PET-OMAD-S (machine-learned potential) gives Ag2CdSnS2Se2 [#42] a bulk modulus B of 55 GPa.